Simulation summary

When the reaction O-[C3H9Si]* + Hf(NMe2)4 → O-Hf(NMe2)3* + [C3H9Si]NMe2 (Hf(NMe2)4 = tetrakis(dimethylamido)hafnium) at a full inhibitor layer of (dimethylamino)trimethylsilane (bound by SiMe3(NMe2) + H* → SiC3H9* + C2H7N; 2.7 per nm²), less one molecule per cell, on amorphous Al2O3 with 7.2 OH per nm² (1.11 nm² cell, gas at 10 Pa) is calculated with transition-state theory on rev-vdW-DF2//r²SCAN+rVV10 (remark: not checked against measurements; one patch of a glass that a learned potential made; the slab has a lower form; with estimated vibrations), the log10 of the rate constant of the reaction from the adsorbed state in s⁻¹ (250 °C) is -4.2.
When O-site vacancy in a low-density amorphous InGaZnO4 model (5.24 g/cm³) (realization no. 6 of the 168-atom cell) is calculated with DD-PBE0 + transition-state theory with r²SCAN prefactors (remark: a learned potential made the glass; not checked against measurements; corrected for the glass's own relaxation), the activation energy of the defect's diffusivity (charge +2, 100 to 400 °C) is 1.89 eV and the log10 of the diffusivity's Arrhenius prefactor in cm²/s (charge +2, 100 to 400 °C) is 0.3.
We ran CCSD(T)//ωB97X-D3(BJ) on dissociative electron ionisation of an isolated MgF(OH) molecule into Mg(OH)⁺, atomic fluorine and 2 outgoing electrons (remark: not checked against measurements) and found that its thermochemical threshold energy at 0 K is 13.48 eV.
We ran harmonic transition-state theory on RPBE//rev-vdW-DF2 on the reaction Co(tmeda)* → Co(CH3N(CH2)CH2CH2N(CH3)CH3)* + H* on Al/Co-terminated CoAl(110) (tmeda: tetramethylethylenediamine) (remark: the program warned about an electronic state) and found that its log10 of the backward rate constant in s⁻¹ (300 °C, per site at unit coverages) is 6.1.
We ran LAK on r²SCAN geometries on an O atom (bonded to 1 In, 1 Ga and 1 Zn; 3.29 Å from the defect) at interstitial H (charge -1; as H on metal; nearest metals Ga at 1.6 Å, Zn at 1.7 Å, Ga at 2.5 Å, Ga at 3.0 Å and In at 3.0 Å) in amorphous In-Ga-Zn oxide (In:Ga:Zn = 2:3:1) (remark: such values missed their lab check; a learned potential made the glass; usually not the lowest form at this charge; includes a lasting rearrangement of the glass) and found that its quadrupole coupling C_Q of ¹⁷O is 4.99 MHz.
When a Zn atom (bonded to 3 O; 3.23 Å from the defect) at an O vacancy (charge 0; the missing O was bonded to 1 In, 1 Ga and 1 Zn; nearest metals Ga at 1.5 Å, Zn at 1.7 Å, In at 2.4 Å, Zn at 3.2 Å and In at 3.7 Å) in In-Ga-Zn oxide (amorphous, 5:1:6 metal atomic ratio) is calculated with DFT-r2SCAN (remark: such values missed their lab check; a learned potential made the glass), the quadrupole coupling C_Q of ⁶⁷Zn is 51.3 MHz and the field-gradient asymmetry η is 0.31.
When the band of the Mo-N stretch of N bonded to two Al and Mo (one mode per cell) at the reacting site after the step MoO2Cl2 → MoO2Cl* + Cl* on bare AlN(10-10) (simulation cell of 0.9 nm²) is calculated with r²SCAN+rVV10 (remark: not checked against measurements; the product may have lower forms), the infrared intensity (per cell, field normal to the surface) is 160 km/mol.
We ran harmonic transition-state theory on r²SCAN+rVV10//rev-vdW-DF2 on the reaction TiBr4* + AlI2* → AlBrI2* + TiBr3* on Al-terminated γ-TiAl(110) (remark: the same calculation in rev-vdW-DF2 missed its lab check on barriers; the energy of spin polarization is rev-vdW-DF2's; the slab's lower magnetic state isn't used; further bonds break past the saddle) and found that its log10 of the forward rate constant in s⁻¹ (200 °C, per site at unit coverages) is 9.4, its log10 of the forward rate constant in s⁻¹ (300 °C, per site at unit coverages) is 10.0, its log10 of the forward rate constant in s⁻¹ (400 °C, per site at unit coverages) is 10.4 and its log10 of the backward rate constant in s⁻¹ (300 °C, per site at unit coverages) is 12.0.
We ran DFT-r2SCAN on an Y_Ru center in Ru (ruthenium) (P6_3/mmc, hexagonal) and found that its relaxation volume (216-site supercell) is 10.4 Å³, its distance from the defect atom to the nearest Ru atom is 2.75 Å and its Bader charge of the Y defect atom is 1.47 e.
When an O atom (bonded to 1 In and 2 Ga; 3.80 Å from the defect) at an O vacancy holding one H (charge -1; as H on metal; the missing O was bonded to 1 In and 3 Ga; nearest metals Ga at 1.5 Å, Ga at 2.1 Å, Ga at 2.1 Å, In at 2.3 Å and In at 3.5 Å) in amorphous In-Ga oxide (In:Ga = 1:5) is calculated with DFT-r2SCAN (remark: such values missed their lab check; a learned potential made the glass; metals trap two of the electrons, and in HSE06 such forms are almost never as stable as charge +1), the quadrupole coupling C_Q of ¹⁷O is 5.82 MHz and the field-gradient asymmetry η is 0.11.
We ran PBEsol ΔSCF on HSE06 geometries on a Si atom (bonded to 3 O at 1.63 to 1.64 Å and 1 Si at 2.30 Å; 1.4 Å from the defect's centre; 3.8 Å into the amorphous SiO2 from the interface) at an O vacancy (charge 0; 3.5 Å into the amorphous SiO2 from the interface) in a stack of m-HfO2(001)/a-SiO2 heterostructure (remark: atoms' shifts narrowly missed their lab check; one small model of the interface; the frozen core made Si's shifts 12% too large in test molecules) and found that its core-level Si 2p binding-energy shift (relative to the mean line inside the amorphous SiO2 without the defect) is -1.04 eV, its initial-state part of the Si 2p shift (relative to the mean line inside the amorphous SiO2 without the defect) is -0.47 eV and its final-state (screening) part of the Si 2p shift (relative to the mean line inside the amorphous SiO2 without the defect) is -0.57 eV.
We ran r²SCAN+rVV10//rev-vdW-DF2 on the surface reaction AlHCl_ads → AlCl_ads + H_ads on Al3Sc(111), Al/Sc termination (remark: the same calculation in rev-vdW-DF2 missed its lab check) and found that its activation barrier from the adsorbed reactant is 0.33 eV.
When the gas-phase dissociative electron attachment e⁻ + SiCl3(OtBu) → SiCl2(OtBu)⁻ + Cl is calculated with PBE0-D3(BJ)//ωB97X-D3(BJ) (remark: not checked against measurements), the thermochemical threshold energy at 0 K is 2.38 eV.
When the reaction Ru(CO)3(g) → Ru(CO)2(g) + CO(g) is calculated with r²SCAN-D4//ωB97X-D3(BJ) (remark: not checked against measurements), the bond dissociation energy at 0 K is 1.91 eV.
When a single Cu adatom on the Cu_0.75Ag_0.25 surface alloy on Cu(100) (alloyed in the top layer only) is calculated with transition-state theory on RPBE with r²SCAN+rVV10's prefactor (remark: not checked against measurements; the added element's arrangement is assumed), the rate per path of hopping in the easiest direction (25 °C) is 5800 s⁻¹, the rate per path of hopping in the easiest direction (100 °C) is 360000 s⁻¹, the rate per path of hopping in the easiest direction (250 °C) is 4.1e+07 s⁻¹ and the rate per path of hopping in the easiest direction (400 °C) is 5.6e+08 s⁻¹.
We ran r²SCAN+rVV10 on the reaction AsH3(g) → AsH2* + H* (dissociative adsorption; AsH2 goes to the Ga atom and H to the As atom) at two bonded surface atoms (bare Ga and bare As) on clean Al0.5Ga0.5As(110) (1.36 nm² cell) (remark: one random arrangement of the alloy) and found that its zero-point correction to the activation barrier (from the adsorbed state) is -0.10 eV, its zero-point correction to the transition-state energy (relative to the separated reactants) is -0.04 eV, its zero-point correction to the adsorption energy before reaction is 0.06 eV and its zero-point correction to the reaction energy (from the separated reactants to the product) is 0.04 eV.
We ran optB88-vdW//rev-vdW-DF2 on Ir(CH2CHCHCH2)Cp adsorbed on Ir(211) (remark: the same calculation in rev-vdW-DF2 missed its lab check on binding energies) and found that its harmonic free energy of adsorption at 10 Pa (200 °C) is -2.87 eV, its harmonic free energy of adsorption at 10 Pa (300 °C) is -2.57 eV and its harmonic free energy of adsorption at 10 Pa (400 °C) is -2.26 eV.
We ran DFT-HSE06 on a H_i center in monoclinic hafnium oxide (μ_tot(q = 0) = 1 μB, μ_tot(q = -1) = 0 μB) (remark: one charge is never the lowest (negative U); such energies were too low in their lab check) and found that its vertical emission energy if radiative (electron capture at charge 0) is 1.02 eV and its vertical photoionization energy (electron release from charge -1) is 4.68 eV.
We ran DFT-r2SCAN on ZrO2:Sn (18.8 cat%) in the monoclinic P21/c phase (no applied stress, one SQS realization with cell contents Zr26Sn6O64) (remark: not checked against measurements) and found that its energy relative to the polar Pca21 phase is -36.8 meV per formula unit.
When an O vacancy with added N near the interface of amorphous Al2O3 on amorphous InGa3Zn2O8 (2.6 Å into the amorphous InGa3Zn2O8 from interface 1) is calculated with TASK (remark: one site in one model; a metastable level in HSE06; the same calculation in HSE06 missed its lab check), the transition level above valence band of amorphous InGa3Zn2O8 (+1/0) is 1.70 eV.
We ran r²SCAN ΔSCF on r²SCAN+rVV10 geometries on a C atom (in C2H6NSn; bonded to 3 H and N) of reacted Sn(NMe2)4 (split into C2H6NSn (on Si and Ti), 2 × C2H6N (on Ti) and C2H6N (on Si)) on clean C54 TiSi2(001) surface (adsorption density 0.64 nm⁻²) (remark: its lab check passed, but had no case like this; the thin slab distorts; the surface is metastable, as it has a lower form; other products may be lower; the hole is probably overscreened in this small cell; a charge-transfer final state, so the main line may lie higher) and found that its core-level C 1s binding energy (from the Fermi level, calibrated to one measured line) is 286.01 eV.
We ran binary-encounter-Bethe (BEB) theory on Hartree-Fock orbitals with an ωB97M-V threshold on gaseous MoCl(NCMe) (name: (acetonitrile)chloromolybdenum) (remark: not checked against measurements; Hartree-Fock's electronic state may differ from DFT's; a ground state's spin is unsure) and found that its total electron-impact ionization cross section at 8 eV is 0.189 Å², its total electron-impact ionization cross section at 10 eV is 0.829 Å², its total electron-impact ionization cross section at 12 eV is 2.09 Å², its total electron-impact ionization cross section at 15 eV is 4.22 Å², its total electron-impact ionization cross section at 20 eV is 7.38 Å² and its total electron-impact ionization cross section at 30 eV is 11.7 Å².
We ran RPBE on an N dangling bond (backed by three Ga) near the interface of Si3N4 on the polar faces of GaN (0.9 Å into the GaN from interface 2, the N face, (000-1), of GaN against Si3N4, total charge 0, reaction: N• + H2 → N-H + H) (remark: one path at one site in one model; the released atom ends up bonded, not free; no saddle lies above both ends; not checked against measurements) and found that its energy of the transition state relative to the neutral dangling bond alone and H2 in the gas is 1.20 eV.
We ran r²SCAN+rVV10//rev-vdW-DF2 on the reaction Ru(CH3NC(CH3)NCH2)(Me-amd)* → Ru(Me-amd)* + CH3NC(CH3)NCH2* on Al-terminated RuAl(100) (Me-amd: N,N'-dimethylacetamidinate) (remark: this method puts whole depositions too far uphill) and found that its reaction energy (each species adsorbed separately) is 0.64 eV.
When one Ne atom in hydrogenated amorphous silicon (a-Si:H) containing 10% hydrogen (H12Si108 supercell) is calculated with transition-state theory on r²SCAN on r²SCAN+rVV10 geometries (remark: not checked against measurements; a learned potential made the glass; uncertain by an order of magnitude or more; a real film may be far more permeable; in some cells the top is approximate, as no saddle converged), the log10 of the permeability in mol/(m s Pa) (dilute gas, 25 °C, median over 5 cells) is -52.0, the log10 of the permeability in mol/(m s Pa) (dilute gas, 200 °C, median over 5 cells) is -38.0 and the log10 of the permeability in mol/(m s Pa) (dilute gas, 400 °C, median over 5 cells) is -30.9.
We ran r²SCAN-D4//ωB97X-D3(BJ) on dissociative electron capture by gaseous MoSF4 to give MoF4⁻ and atomic sulfur (remark: not checked against measurements) and found that its thermochemical threshold energy at 0 K is 2.02 eV.
We ran r²SCAN+rVV10 on an unsupported 8-cation-layer (101) slab cleaved from ferroelectric o-Hf0.5Zr0.5O2 (Pca21) (polar axis c, Hf and Zr in alternate planes, at -3% biaxial strain, bare, faces named by its polarization as cut) (remark: not checked against measurements; the film left that phase as it relaxed, and what it became depends on the search) and found that its mean cation Bader charge in cation layer 7 (counted from the polarization's positive face) is 2.64 e and its mean cation Bader charge in cation layer 8 (counted from the polarization's positive face) is 2.59 e.
When Mg solute atom at the [1-10]-axis Σ11 symmetric tilt CSL boundary on the (113) plane of fcc Al (0.93 nm² per solute atom) is calculated with DFT-r2SCAN (remark: this method missed its lab check), the segregation energy from a substitutional site in bulk Al (negative if bound) (most stable site) is -0.13 eV.
When an O atom (bonded to 3 In; 3.61 Å from the defect) at an O vacancy holding one H (charge +1; as H on metal; the missing O was bonded to 3 In and 1 Ga; nearest metals In at 2.1 Å, In at 2.4 Å, In at 2.5 Å, Ga at 3.2 Å and Ga at 3.4 Å) in amorphous InGaO_x (In/Ga = 3/1) is calculated with LAK on r²SCAN geometries (remark: such values missed their lab check; a learned potential made the glass; includes a lasting rearrangement of the glass), the quadrupole coupling C_Q of ¹⁷O is 3.78 MHz.
We ran RPBE//rev-vdW-DF2 on Ti(HN(CH3)2)(N(CH3)2)N adsorbed on N/Ti-terminated TiN(100) (remark: the same calculation in rev-vdW-DF2 missed its lab check) and found that its formation energy (against Ti(s), CH4(g), NH3(g) and H2(g)) is 3.95 eV.
We ran ωB97M-V//ωB97X-D3(BJ) on the gas-phase dissociation Si(OEt) → Si + OEt (remark: not checked against measurements; a structure keeps a stray imaginary mode) and found that its bond dissociation energy at 0 K is 4.53 eV.
When substitutional Ru on Co sites at the Σ11 (113)[1-10] symmetric tilt grain boundary of fluorite-type CoSi2 (replacing the most tightly squeezed cobalt atom, one solute atom for every 0.94 nm²) is calculated with DFT-r2SCAN (remark: not checked against measurements), the segregation energy from a substitutional site in bulk CoSi2 (negative if bound) is -0.18 eV.